When F-doped β-Ga<sub>2</sub>O<sub>3</sub> (C2/m, 2.78% of O sites substituted, 1.6×10²¹ cm⁻³) (neutral impurity under periodic boundary conditions, site surrounded by 3 Ga (1 being tetrahedral), site-symmetry group m (C<sub>s</sub>), cell held at the undoped r2SCAN lattice, without spin-orbit coupling) is calculated with r²SCAN (remark: not checked against measurements; another form is close in energy, and other methods may prefer it), the Fermi energy measured from the bottom of the conduction band in the dopant-free host with as many added electrons and a uniform neutralizing background is 1.364 eV.
We ran HSE06 on r2SCAN geometries on an O atom (neighbours Ga at 1.94 Å (which has 4 O), In at 2.10 Å (4 O), In at 2.11 Å (5 O); 3.02 Å from the defect) at an O vacancy (charge +1; the missing O was bonded to 3 In; nearest metals In at 1.8 Å, In at 2.0 Å, In at 2.2 Å, Zn at 3.2 Å and Zn at 3.4 Å) in amorphous InGaZnO4 of low density (4.75 g/cm³) (remark: a learned potential made the glass; this form is never the stable one in HSE06) and found that its s-projected atomic spin population (PAW sphere) is 0.008 electrons and its p-electron spin moment of the atom within its PAW sphere is 0.061 electrons.
We ran RPBE-D3(0) on r2SCAN+rVV10 geometries on one O2 molecule on free-standing pristine hexagonal bilayer SiO2 (in its well within the opening) and found that its total magnetic moment is 2 μB.
When Ni(CH<sub>3</sub>CH(CH<sub>3</sub>)NC(CH<sub>2</sub>)NCH(CH<sub>3</sub>)CH<sub>3</sub>) adsorbed on Si-terminated NiSi<sub>2</sub>(111) is calculated with optB88-vdW//rev-vdW-DF2 (remark: the same calculation in rev-vdW-DF2 missed its lab check), the formation energy relative to Ni(s), CH<sub>4</sub>(g), NH<sub>3</sub>(g) and H<sub>2</sub>(g) is 5.49 eV.
When substitutional Al on the C site at the (111) intrinsic stacking fault in SiC [F-43m] (q = -1) is calculated with PBEsol on rescaled r2SCAN geometries (VASP) (remark: not checked against measurements; uncertain by about 0.01 eV from the potential step across the fault), the dopant segregation energy at the site closest to the fault plane, taken from the side of the polar fault with the lower dopant energy, negative values meaning segregation is favored is 0.133 eV and the minimum segregation energy over sites near the planar fault, for the side of the polar fault on which the defect has the lower energy, negative if bound to the fault is 0.018 eV.
We ran HSE06 on r2SCAN geometries on Al-substituted InGaZnO<sub>4</sub> (R3m, 25% of the Zn sublattice, 3.1×10²¹ cm⁻³) (crystal with separate Ga and Zn layers, neutral dopants in a periodic supercell, undoped r2SCAN lattice parameters, without SOC) (remark: not checked against measurements) and found that its Fermi level position above the CBM is 2.081 eV.
We ran optB88-vdW//rev-vdW-DF2 on the (210) surface of PtAl2 [Fm-3m] (outer planes as cut: Pt/Al2/Pt/Al2 at depths of 0.0/0.7/1.3/2.0 Å) (remark: not checked against measurements) and found that its surface formation energy (at mid-range chemical potentials) is 1.8 J m-2.
When an O atom (of a hydroxyl; neighbours Ga at 1.91 Å (which has 4 O), Ga at 1.95 Å (4 O); H at 0.993 Å; 0.99 Å from the defect) at interstitial H (charge +1; as a hydroxyl; nearest metals Ga at 2.4 Å, Ga at 2.5 Å, Ga at 2.5 Å, Ga at 2.7 Å and In at 3.2 Å) in amorphous In-Ga-Zn-O (In:Ga:Zn = 1:3:2) (1 eV broadening, energies calibrated against the measured ZnO peak) is calculated with LAK with a full core hole on r2SCAN geometries (remark: such values missed their lab check; a learned potential made the glass), the X-ray absorption onset E<sub>onset</sub> at the O K edge (0.25 Mb criterion) is 534.19 eV, the O K-edge XAS intensity-weighted average energy (IWAE, 528–548 eV) is 539.60 eV, the X-ray absorption peak energy E<sub>p</sub> (O K edge, 1st of 2 peaks) is 536.2 eV and the O K-edge absorption peak energy (2nd of 2 peaks) is 539.1 eV.
When O atom transfer from adsorbed WOCl<sub>2</sub> to the Si-terminated (112) surface of tetragonal WSi<sub>2</sub>, leaving WCl<sub>2</sub>* is calculated with optB88-vdW//rev-vdW-DF2 (remark: this method puts whole depositions too far uphill; the surface itself rearranges), the reaction energy with each species adsorbed separately is -0.60 eV.
When gaseous NCl2⁺ (singlet, cation of: nitrogen dichloride) is calculated with ωB97X-D3(BJ), the zero-point vibrational energy (ZPVE) is 0.136 eV.
We ran RPBE on Ag segregated at the Σ7 (21-30)[0001] symmetric tilt grain boundary in hcp Ru (A = 0.61 nm² per solute) (remark: only its sign in r2SCAN was checked against measurements; the host has moments that may be an artifact) and found that its change in ideal work of separation per segregant atom, Rice-Wang thermodynamic model, segregant remaining at its as-fractured site (negative if embrittling) is -0.51 eV.
When a Hf atom (bonded to 5 O at 1.97 to 2.17 Å; 2.3 Å from the defect's centre; 1.2 Å into the monoclinic HfO2 from the interface) at an O vacancy (charge +2; 0.5 Å into the monoclinic HfO2 from the interface) in a stack of monoclinic HfO2(001) on amorphous SiO2 is calculated with r2SCAN ΔSCF on HSE06 geometries (remark: atoms' shifts narrowly missed their lab check; one small model of the interface; atoms move off their sites; the frozen core made Hf's shifts 21% too large in test molecules), the Hf 4f BE shift vs. the same atom without the defect is 0.74 eV.
When a Zn atom (neighbours O at 1.90, 1.96, 2.01 and 2.10 Å; nearest metal Ga at 2.95 Å; 2.63 Å from the defect) at interstitial H (charge +1; as a hydroxyl; nearest metals Zn at 2.4 Å, Zn at 2.6 Å, Zn at 2.6 Å, Zn at 3.0 Å and Ga at 3.0 Å) in amorphous Ga-Zn oxide (Ga:Zn = 1:5) is calculated with LAK ΔSCF on r2SCAN geometries (remark: not checked against measurements; a learned potential made the glass; without the cell's charged background, about 0.2 eV higher per unit of positive charge), the ΔE<sub>B</sub>(Zn 2p) with respect to the pristine-film Zn average is 0.10 eV.
When H<sub>3</sub>PO<sub>4</sub>-mediated Si–O bond hydrolysis in SiF<sub>3</sub>–OSi(OH)<sub>2</sub>F (SiO<sub>2</sub> cluster model) in water (extra explicit waters: 3, etchant: 1 M, mechanism: associative, path: alternative to the lowest found) is calculated with PBE0-D3(BJ)/SMD//B3LYP-D4 (remark: this method missed its lab check; rough, as a constrained structure stands in for a saddle), the Gibbs free energy of activation ΔG‡ at 25 °C for the greatest climb from the reactants or any previously reached minimum is 41.6 kJ/mol.
When a C atom (bonded to 1 C at 1.53 Å and 3 Si at 1.90 to 1.93 Å; 1.2 Å from the defect's centre; 1.3 Å into the 4H-SiC from the interface at the Si face (0001) of 4H-SiC) at a regular C-C bond with added H (charge 0; spin moment 1 μB; 1.0 Å into the 4H-SiC from the interface at the Si face (0001) of 4H-SiC) in a stack of SiO2 on the polar faces of 4H-SiC (model 4) is calculated with HSE06 ΔSCF (remark: atoms' shifts narrowly missed their lab check; one small model of the interface; the mean of any spin-split line; the passivant doesn't stay bonded at the defect; the named bond stays whole, and another breaks), the C 1s BE shift vs. the same atom without the defect is 0.08 eV.
When aqueous [CoF3(OH)(H2O)2]⁻ (octahedral, singlet) is calculated with B3LYP-D4/C-PCM with no outer waters (remark: a species may have a lower form), the highest vibrational wavenumber in the harmonic approximation is 3791 cm^-1.
When the gas-phase reaction CH3N(CH3)CH2CH2NCH2 → CH3N(CH2)CH3 + CH2NCH2 is calculated with ωB97M(2)//PBE0-D3(BJ) (remark: not checked against measurements), the ΔH<sub>rxn</sub> at 298 K is 291.6 kJ/mol.
We ran r²SCAN on an O atom (bonded to 2 In and 1 Ga; 3.08 Å from the defect) at an O vacancy (charge +2; the missing O was bonded to 1 In and 2 Ga; nearest metals In at 1.8 Å, Ga at 1.9 Å, Ga at 2.2 Å, Ga at 3.5 Å and Zn at 3.7 Å) in amorphous In-Ga-Zn-O (In:Ga:Zn = 1:2:1) (remark: such values missed their lab check; a learned potential made the glass; includes a lasting rearrangement of the glass) and found that its ¹⁷O quadrupole coupling C_Q (eQV_zz/h) is 3.50 MHz and its asymmetry η<sub>Q</sub> of the quadrupole coupling tensor is 0.71.
We ran PBEsol on r2SCAN+rVV10 geometries on a wurtzite-type AlN(0001) layer contacted on both sides by grounded NiSi<sub>2</sub>(110) electrodes (monodomain film of 8 cation layers, NiSi<sub>2</sub> in the fluorite structure strained to match it, abrupt interfaces) (remark: the same calculation in r2SCAN+rVV10 missed its lab check; an electrode reconstructed; includes any change in the interface's bonding) and found that its change in the interfacial barrier E<sub>C</sub> − E<sub>F</sub> on ferroelectric switching (P away from minus toward the electrode) is -0.59 eV.
When an O atom occupying a P lattice site in c-BP (1×10²⁰ cm⁻³ defects in the -1 charge state, O displaced from the lattice site on relaxation, without phonon–carrier scattering) is calculated with r2SCAN + T-matrix and Boltzmann transport (remark: this method missed its lab check on dopants that give free carriers), the average defect scattering rate of 1.5 THz phonons from the force-constant difference alone is 0.18 ns⁻¹, the average defect scattering rate of 2 THz phonons from the force-constant difference alone is 0.66 ns⁻¹, the average defect scattering rate of 3 THz phonons from the force-constant difference alone is 5.4 ns⁻¹, the average defect scattering rate of 4 THz phonons from the force-constant difference alone is 75 ns⁻¹, the average defect scattering rate of 6 THz phonons from the force-constant difference alone is 130 ns⁻¹ and the average defect scattering rate of 8 THz phonons from the force-constant difference alone is 120 ns⁻¹.
We ran PBE0-D3(BJ) on gaseous AlH2(EtCp) and found that its shortest Al-C distance from centre to ligand is 2.229 Å, its maximum Al-C bond length (center to ligand) is 2.311 Å, its shortest Al-H distance from centre to ligand is 1.589 Å, its maximum Al-H bond length (center to ligand) is 1.601 Å, its IAO atomic charge at the Al centre is 0.84 e and its central-atom Al net charge from Bader charge analysis is 2.27 e.
When F-covered InP(110) at a coverage of 12.2 F atoms/nm², starting from the clean surface (1.47 nm^2 surface supercell) is calculated with HSE06//r2SCAN+rVV10 (remark: a rebuilt layer, which a real surface needn't reach; r2SCAN+rVV10 missed its lab check on level shifts), the valence band maximum of the slab's upper half relative to vacuum is -6.78 eV and the conduction band edge of the slab's upper half on the absolute (vacuum) scale is -4.76 eV.
When gaseous Nb(NtBu)F (name: (tert-butylimido)fluoroniobium) is calculated with PBE0-D3(BJ)//ωB97X-D3(BJ) (remark: not checked against measurements; a ground state's spin is unsure), the adiabatic electron affinity EA_ad is 1.22 eV and the vertical detachment energy of the anion is 1.56 eV.
When the gas-phase ligand exchange MoOCl4 + SiH(CH3)3 → MoH(O)Cl3 + SiCl(CH3)3 is calculated with transition-state theory with Eckart tunneling on r2SCAN-D4//ωB97X-D3(BJ) (remark: not checked against measurements), the log₁₀ of the second-order rate constant (cm³ molecule⁻¹ s⁻¹) in the infinite-pressure limit at 100 °C is -22.4, the log₁₀ of the second-order rate constant (cm³ molecule⁻¹ s⁻¹) in the infinite-pressure limit at 200 °C is -20.8, the log₁₀ of the second-order rate constant (cm³ molecule⁻¹ s⁻¹) in the infinite-pressure limit at 300 °C is -19.8 and the log₁₀ of the second-order rate constant (cm³ molecule⁻¹ s⁻¹) in the infinite-pressure limit at 400 °C is -19.0.
We ran DD-RSH-CAM on a Cd atom occupying a Ge lattice site in α-GeTe (remark: this method missed its lab check) and found that its only stable charge state q is 0.00 e.
We ran r2SCAN+rVV10 on o-HfO<sub>2</sub> (Pca2₁, polar) ((011) film, +2% biaxial strain, homogeneous switching via the tetragonal phase) (remark: the tetragonal structure is distorted) and found that its mean anion displacement relative to the cations is 0.533 Å and its effective charge per anion over the polarisation reversal path is -1.91 e.
We ran transition-state theory on r2SCAN+rVV10 on the reaction Ge (second layer) + Si (top layer) → Ge (top layer) + Si (second layer) (direct exchange between the top two layers; the two bonded atoms swap places directly, with no adatom or vacancy to help) on clean Si(001)-(2×1) surface, ε<sub>xx</sub> = ε<sub>yy</sub> = +3.0% (periodic surface cell, 2.51 nm²) (remark: not checked against measurements; a bare dimer is flat rather than buckled in some state; a higher saddle may lie on the way; a structure isn't fully relaxed; on this stretched face a flat dimer may be lower; other bonds change too) and found that its log10 of the rate coefficient for crossing the barrier, in s⁻¹, at 400 °C is 0.4, its log10 of the rate coefficient for crossing the barrier, in s⁻¹, at 600 °C is 3.4, its log10 of the rate coefficient for crossing the barrier, in s⁻¹, at 800 °C is 5.3 and its log10 of the rate coefficient for crossing the barrier, in s⁻¹, at 1000 °C is 6.6.
We ran ωB97M-V/SMD//B3LYP-D4 on Si–O bond cleavage in Si(OSiH<sub>3</sub>)(OH)F-OSiH<sub>3</sub> (a cluster model of SiO<sub>2</sub>) by HF in aqueous solution (extra explicit waters: 3, etchant: 1 M, mechanism: associative, path: alternative to the lowest found) (remark: this method missed its lab check) and found that its Gibbs free energy of activation ΔG‡ at 25 °C for the greatest climb from the reactants or any previously reached minimum is 44.7 kJ/mol.
When the Σ29 (730)[001] symmetric tilt grain boundary in bcc Nb is calculated with r²SCAN (remark: not checked against measurements; may depend on the cell's size), the work of separation W<sub>sep</sub> to relaxed, clean crystal surfaces is 3.57 J m-2.
When an isolated pair of neutral Al and Ge atoms (lowest electronic state found) is calculated with scalar-relativistic r2SCAN, the highest occupied one-electron energy level at an internuclear separation of 1.1 Å is -6.18 eV, the highest occupied one-electron energy level at an internuclear separation of 1.2 Å is -6.27 eV, the highest occupied one-electron energy level at an internuclear separation of 1.3 Å is -6.00 eV, the highest occupied one-electron energy level at an internuclear separation of 1.4 Å is -5.73 eV, the highest occupied one-electron energy level at an internuclear separation of 1.5 Å is -5.47 eV and the highest occupied one-electron energy level at an internuclear separation of 1.6 Å is -5.24 eV.
When HCO(ads) → CH(ads) + O(ads) on Si-terminated C54-phase TiSi<sub>2</sub>(111) is calculated with optB88-vdW//rev-vdW-DF2 (remark: not checked against measurements), the reaction energy with each species adsorbed separately is -1.31 eV.
When the first transition state in the aqueous cleavage of the Si-N bond of SiF3-N(SiH3)2 (a cluster model of silicon nitride) by HF with H3PO4 (3 further explicit waters, etchant at 1 mol/L, its parts already together, associative path; at this point: Si-F forms and H transfer) is calculated with ωB97M-V/SMD//B3LYP-D4, the Si-N Wiberg bond order (bond to the leaving group) is 0.80, the partial charge on the central Si from IAO population analysis is 2.02 e, the IAO charge on the leaving N is -1.35 e and the Wiberg index of the developing Si···F bond is 0.17.